Computed values

Within DD-PBE0 on HSE06 geometries, As_Si–F_i in diamond cubic Si (charge +1, spin 1/2, about Cs symmetry, nucleus: Si with 4 Si at 2.34 to 2.35 Å, 5.59 Å from the atom with the most spin) (remark: this charge is never the stable one; probably depends on the cell's size) is found to have a Voronoi spin population of the atom of 0.012 electrons.